RbK3Tl4Cl8 [R-3m] by r2SCAN+rVV10 → electron band mass 0.51 m₀
AgCoF6 [P-1] by r2SCAN+U+rVV10 → electron band mass 5.10 m₀